Computed values

Calculations on tetragonal CdRb2GeTe4 (space group #121) with r2SCAN+rVV10 yield a mean atomic volume of 34.8 Å^3/atom.

Calculations on rhombohedral Cu15Rh2Sr2 (space group #166) with DFT-r2SCAN yield a mean atomic volume of 14.2 Å^3/atom.